Calculated properties

Within rev-vdW-DF2, H loss from cyclo[CCH2CH2CHCHCHCH2CH]* to the surface, giving cyclo[CCCH2CH2CHCHCHCH2]* + H*, on Al/Ir-terminated IrAl(110) (remark: not checked against measurements) is found to have a reaction energy (each species adsorbed separately) of -0.64 eV. Within DFT (LDA), layered hexagonal AlN doped with 25 cat% Nd, held flat (cell and ions relaxed to zero stress, single Al36Nd12N48 SQS cell) (remark: not checked against measurements) is found to have a lattice constant a of 3.517 Å and a lattice constant c of 4.388 Å. A C atom (bonded to O, and to 2 Si and Ti of the surface) of intact adsorbed CO on bare (001) surface of C54-TiSi2 (0.64 nm⁻² coverage) was studied in r2SCAN ΔSCF on r2SCAN+rVV10 geometries (remark: its lab check passed, but had no case like this; the thin slab distorts; the surface is metastable, as it has a lower form), where its core-level C 1s binding energy (from the Fermi level, calibrated to one measured line) equals 283.98 eV. Within rev-vdW-DF2 on r2SCAN+rVV10 geometries, one Ni atom on free-standing monolayer 1H-MoS2 with two S vacancies, one in each face and as close as they can be, at 2% biaxial tension (remark: the same calculation in r2SCAN+rVV10 missed its lab check; the top is a crossing of two electronic states) is found to have an energy relative to the free atom (at the transition state for passing through) of -3.07 eV and an energy relative to an adatom on the pristine sheet (at the transition state for passing through) of 0.43 eV. Interstitial H in zinc-blende InP (space group F-43m) (charge +1, no free-carrier scattering, 1e20 defects/cm³) was studied in HSE06 (partly with r2SCAN force constants) + T-matrix and Boltzmann transport (remark: the same calculation in r2SCAN missed its lab check on dopants that give free carriers; the defect's scattering is probably a little low; rough, as an atom is too loosely held to be harmonic), where its lattice thermal conductivity at 300 K (with only the defect's force-constant change, as if it had no mass) equals 23.7 W/(m K). the reaction N2H4* → NH2NH* + H* on Ru(0001) precovered with 1.9 acac per nm² (1.59 nm² cell, acac: acetylacetonate) was studied in rev-vdW-DF2 (remark: this method missed its lab check on clean surfaces' barriers; the barrier may be far too high, as the path may not begin at the reactant's lowest pose; any barrier to entering the layer is left out), where its energy of the transition state relative to the gas-phase reactant equals -0.84 eV. Within ωB97M-V/SMD//B3LYP-D4, the aqueous cleavage of the Si-O bond of Si(OH)2-O in the ring Si(OH)2O(Si(OH)2O)2 (a cluster model of strained SiO2) by H3PO4 (3 further explicit waters, etchant at 1 mol/L, an alternative to the lowest path found, associative path) (remark: this method missed its lab check) is found to have a Gibbs energy barrier at 25 °C (largest rise from the reactants or any minimum reached first) of 77.5 kJ/mol. P on O's site in MgO (space group Fm-3m) (charge 0, spin 1/2, about D3d symmetry) was studied in DD-PBE0 on HSE06 geometries, where its net spin on all the Mg atoms equals 0.16 electrons, its net spin on all the O atoms equals 0.23 electrons and its net spin on all the P atoms equals 0.61 electrons. Within transition-state theory on optB88-vdW//r2SCAN+rVV10, tetrakis(dimethylamido)hafnium adsorbed on a full inhibitor layer of aniline (bound by aniline → C6H6N* + ½ H2; 2.0 per nm²), less one molecule per cell, on pristine Co(0001) (1.47 nm² surface unit cell) (remark: not checked against measurements; it binds more strongly between the inhibitors; rates may be too high at low temperature; with estimated vibrations) is found to have a Arrhenius activation energy of molecular desorption (250 °C) of 1.23 eV, a log10 of the rate constant of molecular desorption in s⁻¹ (150 °C) of 4.4, a log10 of the rate constant of molecular desorption in s⁻¹ (250 °C) of 7.3 and a log10 of the rate constant of molecular desorption in s⁻¹ (350 °C) of 9.2. The etch step (*O)Si(CH3)3 + FNO(g) → (*O)SiF(CH3)2 + CH3(NO)(g) (FNO replacing CH3) on α-cristobalite SiO2(101) with 2.4 OSiMe3 and 2.4 OH per nm² (1.63 nm² cell) was studied in HSE06-D3(BJ)//r2SCAN+rVV10 (remark: not checked against measurements), where its adsorption energy before reaction (negative if bound) equals -0.10 eV, its reaction energy (from the separated reactants to the separated products) equals -2.00 eV and its reaction energy (from the separated reactants to the separated products, at the best site found) equals -2.25 eV. Within LAK, I (space group Immm) (r2SCAN structure, axes a < b < c) (remark: without dispersion, so weakly bound layers or chains may lie too far apart; the lattice has imaginary phonons at 295 K in one or more functionals) is found to have a mean Fermi velocity of 13.8 ×10⁵ m/s. gaseous BCl3(SMe2) (name: trichloro(dimethyl sulfide)boron) was studied in ωB97M-V//ωB97X-D3(BJ) (remark: not checked against measurements), where its vertical ionization energy equals 10.35 eV, its adiabatic ionization energy (the cation is in loosely held pieces) equals 8.90 eV, its adiabatic electron affinity (the anion is in loosely held pieces) equals 0.80 eV and its anion vertical detachment energy (the anion is in loosely held pieces) equals 4.45 eV. the reaction Ir(C2H4)2(acac)* → Ir(C2H4)(acac)* + C2H4* on Ir(211) (acac: acetylacetonate) was studied in harmonic transition-state theory on RPBE//rev-vdW-DF2 (remark: it probably has a faster way to split; DFT didn't follow the whole path), where its log10 of the forward rate constant in s⁻¹ (200 °C) equals 13.0, its log10 of the forward rate constant in s⁻¹ (300 °C) equals 13.1, its log10 of the forward rate constant in s⁻¹ (400 °C) equals 13.1, its log10 of the backward rate constant in s⁻¹ (300 °C, per site at unit coverages) equals -11.2 and its log10 of the reaction probability per collision from the gas (300 °C) equals -2.8. adsorbed Al(acac)(CH3) on molybdenum (110) (acac: acetylacetonate) was studied in r2SCAN+rVV10//rev-vdW-DF2 (remark: the same calculation in rev-vdW-DF2 missed its lab check), where its formation energy (against Al(s), CH4(g), H2O(g) and H2(g)) equals 1.51 eV. Within rev-vdW-DF2, the (213) surface of Al3Ti (space group No. 139) (outer planes as cut: Ti/Al/Al/Al at depths of 0.0/0.4/0.7/1.1 Å, axes: 3.8 × 3.8 × 8.6 Å) (remark: not checked against measurements) is found to have a surface energy (at mid-range chemical potentials) of 2.25 J/m², a surface energy (Al-poor limit) of 2.16 J/m² and a surface energy (Al-rich limit) of 2.33 J/m². gaseous RuCl(CO)4 (name: tetracarbonylchlororuthenium) was studied in ωB97X-D3(BJ), where its Hirshfeld charge on the Ru atom equals 0.27 e, its Hirshfeld charge on the Cl atom equals -0.33 e, its least positive Hirshfeld charge on one carbonyl ligand equals -0.04 e, its most positive Hirshfeld charge on one carbonyl ligand equals 0.04 e, its Hirshfeld spin population on the Ru atom equals 0.62 and its Hirshfeld spin population on the Cl atom equals 0.08.